Calculations on the reaction Mo(CO)6(g) + 3 O2(g) → Mo(s) + 6 CO2(g) with r2SCAN+rVV10//rev-vdW-DF2 (remark: this method missed its lab check, putting depositions too far uphill) yield an electronic reaction energy of -14.12 eV, a reaction free energy with each gas at 1 bar (200 °C) of -14.79 eV, a reaction free energy with each gas at 1 bar (300 °C) of -14.96 eV and a reaction free energy with each gas at 1 bar (400 °C) of -15.12 eV.

With optB88-vdW//rev-vdW-DF2, we obtain for the net deposition reaction WCl5 (g) + 13⁄2 SiHCl3 (g) -> WSi2 (s) + 9⁄2 SiCl4 (g) + 13⁄2 HCl (g) (remark: this method missed its lab check, putting depositions too far uphill) an electronic reaction energy of 1.71 eV, a reaction free energy with each gas at 1 bar (200 °C) of -0.01 eV, a reaction free energy with each gas at 1 bar (300 °C) of -0.35 eV and a reaction free energy with each gas at 1 bar (400 °C) of -0.68 eV.

Calculations on the reaction 2 RuCp2(g) + 3 SiH4(g) → Ru2Si3(s) + 2 CpH(g) + 5 C2H4(g) with optB88-vdW//rev-vdW-DF2 (remark: this method missed its lab check, putting depositions too far uphill) yield an electronic reaction energy of -3.54 eV, a reaction free energy with each gas at 1 bar (200 °C) of -4.84 eV, a reaction free energy with each gas at 1 bar (300 °C) of -5.25 eV and a reaction free energy with each gas at 1 bar (400 °C) of -5.64 eV.

Calculations on the reaction Ti(C6H6)2(g) + 3/2 [AlCl3]2(g) + 9/2 H2(g) → Al3Ti(s) + 2 C6H6(g) + 9 HCl(g) with rev-vdW-DF2 (remark: this method missed its lab check, putting depositions too far uphill) yield an electronic reaction energy of 9.41 eV, a reaction free energy with each gas at 1 bar (200 °C) of 6.63 eV, a reaction free energy with each gas at 1 bar (300 °C) of 6.05 eV and a reaction free energy with each gas at 1 bar (400 °C) of 5.49 eV.

Calculations on the reaction Ni(iPr-amd)2(g) + 2/3 Si3H8(g) → NiSi2(s) + 2 CH3CH(CH3)NCCH2(g) + 2 CH3CN(g) + C2H2(g) + 20/3 H2(g) (iPr-amd: N,N'-diisopropylacetamidinate) with optB88-vdW//rev-vdW-DF2 (remark: this method missed its lab check, putting depositions too far uphill) yield an electronic reaction energy of 7.27 eV, a reaction free energy with each gas at 1 bar (200 °C) of -0.96 eV, a reaction free energy with each gas at 1 bar (300 °C) of -2.38 eV and a reaction free energy with each gas at 1 bar (400 °C) of -3.80 eV.

Calculations on the reaction Ti(N(CH3)2)3Cp(g) + 1/2 [Al(N(CH3)2)3]2(g) + 15/2 H2(g) → TiAl(s) + 3 HN(CH3)2(g) + 3 CH3NCH2(g) + 5 CH4(g) with RPBE//rev-vdW-DF2 (remark: this method missed its lab check, putting depositions too far uphill) yield an electronic reaction energy of -2.13 eV, a reaction free energy with each gas at 1 bar (200 °C) of -3.77 eV, a reaction free energy with each gas at 1 bar (300 °C) of -4.28 eV and a reaction free energy with each gas at 1 bar (400 °C) of -4.76 eV.

Calculations on the reaction RhH(CO)4(g) + 4 O3(g) → Rh(s) + 4 CO2(g) + 1/2 H2(g) + 4 O2(g) with r2SCAN+rVV10//rev-vdW-DF2 (remark: this method missed its lab check, putting depositions too far uphill) yield an electronic reaction energy of -17.69 eV, a reaction free energy with each gas at 1 bar (200 °C) of -19.44 eV, a reaction free energy with each gas at 1 bar (300 °C) of -19.83 eV and a reaction free energy with each gas at 1 bar (400 °C) of -20.20 eV.

With rev-vdW-DF2, we obtain for the reaction 1/2 Ru(s) + RuOF4(g) → 1/2 RuO2(s) + RuF4(g) (remark: this method missed its lab check, putting depositions too far uphill) an electronic reaction energy of 0.01 eV, a reaction free energy with each gas at 1 bar (200 °C) of -0.09 eV, a reaction free energy with each gas at 1 bar (300 °C) of -0.11 eV and a reaction free energy with each gas at 1 bar (400 °C) of -0.13 eV.

Calculations on the reaction 1/2 [RuF5]2(g) + 5/4 CH3OH(g) → Ru(s) + 5/4 CO(g) + 5 HF(g) with rev-vdW-DF2 (remark: this method missed its lab check, putting depositions too far uphill) yield an electronic reaction energy of -1.50 eV, a reaction free energy with each gas at 1 bar (200 °C) of -4.76 eV, a reaction free energy with each gas at 1 bar (300 °C) of -5.38 eV and a reaction free energy with each gas at 1 bar (400 °C) of -6.01 eV.

With RPBE//rev-vdW-DF2, we obtain for the reaction IrH(CO)4(g) + 9/4 O2(g) → Ir(s) + 4 CO2(g) + 1/2 H2O(g) (remark: this method missed its lab check, putting depositions too far uphill) an electronic reaction energy of -10.82 eV, a reaction free energy with each gas at 1 bar (200 °C) of -11.02 eV, a reaction free energy with each gas at 1 bar (300 °C) of -11.10 eV and a reaction free energy with each gas at 1 bar (400 °C) of -11.18 eV.

Calculations on the reaction 12/7 Ni2Si(s) + Ni(CH2CHCH2)2(g) → 1/7 Ni31Si12(s) + 7/2 C(s) + 5/2 CH4(g) with rev-vdW-DF2 (remark: this method missed its lab check, putting depositions too far uphill) yield an electronic reaction energy of -4.05 eV, a reaction free energy with each gas at 1 bar (200 °C) of -4.83 eV, a reaction free energy with each gas at 1 bar (300 °C) of -4.98 eV and a reaction free energy with each gas at 1 bar (400 °C) of -5.12 eV.

With RPBE//rev-vdW-DF2, we obtain for the reaction 3 Mo(CO)6(g) + SiH4(g) → Mo3Si(s) + 18 CO(g) + 2 H2(g) (remark: this method missed its lab check, putting depositions too far uphill) an electronic reaction energy of 12.40 eV, a reaction free energy with each gas at 1 bar (200 °C) of 0.63 eV, a reaction free energy with each gas at 1 bar (300 °C) of -1.61 eV and a reaction free energy with each gas at 1 bar (400 °C) of -3.82 eV.

Calculations on the reaction Ru(PhEt)(chd)(g) → Ru(s) + 19/2 C(s) + 9/2 CH4(g) (PhEt: ethylbenzene, chd: 1,3-cyclohexadiene) with rev-vdW-DF2 (remark: this method missed its lab check, putting depositions too far uphill) yield an electronic reaction energy of -5.49 eV, a reaction free energy with each gas at 1 bar (200 °C) of -7.85 eV, a reaction free energy with each gas at 1 bar (300 °C) of -8.28 eV and a reaction free energy with each gas at 1 bar (400 °C) of -8.70 eV.

With rev-vdW-DF2, we obtain for the reaction 5 Ni(CH2CHCH2)2(g) + 3/2 [AlCl3]2(g) → Ni5Al3(s) + 11/2 C2H4(g) + 19/2 C2H2(g) + 9 HCl(g) (remark: this method missed its lab check, putting depositions too far uphill) an electronic reaction energy of 25.52 eV, a reaction free energy with each gas at 1 bar (200 °C) of 11.34 eV, a reaction free energy with each gas at 1 bar (300 °C) of 8.75 eV and a reaction free energy with each gas at 1 bar (400 °C) of 6.15 eV.

Calculations on the reaction 8/3 MoSi2(s) + Mo(CO)6(g) → 3 SiO2(s) + 11/3 MoC(s) + 7/3 SiC(s) with rev-vdW-DF2 (remark: this method missed its lab check, putting depositions too far uphill) yield an electronic reaction energy of -16.04 eV, a reaction free energy with each gas at 1 bar (200 °C) of -13.98 eV, a reaction free energy with each gas at 1 bar (300 °C) of -13.54 eV and a reaction free energy with each gas at 1 bar (400 °C) of -13.11 eV.

With RPBE//rev-vdW-DF2, we obtain for the reaction 5/2 Mo(s) + HCHO(g) → Mo2C(s) + 1/2 MoO2(s) + H2(g) (remark: not checked against measurements) an electronic reaction energy of -1.71 eV, a reaction free energy with each gas at 1 bar (200 °C) of -1.57 eV, a reaction free energy with each gas at 1 bar (300 °C) of -1.51 eV and a reaction free energy with each gas at 1 bar (400 °C) of -1.46 eV.